Compound & Space group & Case & Theory & Result \\
\hline
Y$_4$N$_2$STe$_2$ & C2/m & - & PET-MAD-S 1.6 (machine-learned potential) & softest optical mode frequency at q = 0 (negative if unstable) 66.94 1/cm \\
Sc$_4$P$_3$S & Cmmm & ε$_{biax}$ = +0.8% in the (100) plane & DFT-LDA & average volume per atom 17.5 Å^3/atom \\
TiMoCo3Pt3 & P-4m2 & on the lattice of TiMoCo3Al3 & TM & net spin moment 0.39 μ_B/atom \\
MgZnSi2O6 & P3m1 & - & r²SCAN & theoretical density 4.243 g cm⁻³; mean nearest-neighbour (NN) spacing 1.773 Å; lattice parameter along the a axis 3.091 Å; lattice parameter c 11.44 Å; average of the 6 shortest interatomic distances from the Mg site 2.095 Å \\